First-principles data

Formula & Symmetry & Functional & CIE L* & a* & CIE 1976 b* coordinate & Chroma (C*_ab) \\
\hline
Sc2FeRu3 & R-3m & r2SCAN meta-GGA & 86 & -1 & 4 & 4 \\
HfZr3Cu2 & P4mm, no. 99 & r2SCAN meta-GGA & 79 & 1 & -7 & 7 \\
YGa6Al5 & Cmmm, no. 65 & r2SCAN meta-GGA & 93 & -1 & 0.00 & 1 \\
Sc4SbN3 & P63/mmc, no. 194 & r2SCAN meta-GGA & 69 & 6 & 25 & 25 \\
HfZrP2 & P-3m1, no. 164 & r2SCAN meta-GGA & 77 & -2 & 11 & 11 \\
Zr3Ti2Ge3 & P63/mcm, no. 193 & r2SCAN meta-GGA & 78 & -3 & 5 & 6 \\
Ca2NiPdN & P4/mmm, no. 123 & r2SCAN meta-GGA & 78 & 3 & -1 & 3 \\
Ga3Bi & P63/mmc, no. 194 & r2SCAN meta-GGA & 91 & 0.00 & 0.00 & 1 \\
CaRuSn4 & I4/mcm, no. 140 & r2SCAN meta-GGA & 74 & 8 & 2 & 9 \\
Mg2NiRh & P4/mmm, no. 123 & r2SCAN meta-GGA & 83 & -2 & 7 & 7 \\
Ba3Rh2Ga9 & Immm, no. 71 & r2SCAN meta-GGA & 77 & -1 & 3 & 3 \\
CoPt3 & Pm-3m & r2SCAN meta-GGA & 86 & -1 & 0.00 & 1 \\